DFT results

| Compound | Case | Functional | Remark | lg(k<sub>fwd</sub>/s⁻¹) at 200 °C | lg(k<sub>fwd</sub>/s⁻¹) at 300 °C | lg(k<sub>fwd</sub>/s⁻¹) at 400 °C |
|---|---|---|---|---|---|---|
| the reaction MoCl* → Mo* + Cl* on Si-terminated tetragonal MoSi2(112) precovered with 7.3 Si per nm² | 1.24 nm² cell | harmonic transition-state theory on r²SCAN+rVV10//rev-vdW-DF2 | the same calculation in rev-vdW-DF2 missed its lab check on clean surfaces' barriers; the surface itself rearranges; the layer rearranges into a higher form than its reference, and a lower one may exist; the saddle has no imaginary mode on a rigid slab; the search may have missed a lower arrangement of the layer | 9.9 | 10.3 | 10.6 |